Simulation summary

formula	system	theory	remark	mean Bader charge of the cations in cation layer 1, counted inward from the surface and averaged over the two faces [e]	mean Bader charge of the cations in cation layer 2, counted inward from the surface and averaged over the two faces [e]	mean Bader charge of the cations in cation layer 3, counted inward from the surface and averaged over the two faces [e]
a free-standing (111) film of 5 cation layers cut from non-polar orthorhombic (Pbcn) HfO2	indexed on a 4.9 × 5.7 × 5.2 Å cell, at +1.5% biaxial strain, bare	r²SCAN+rVV10	not checked against measurements	2.61	2.67	2.67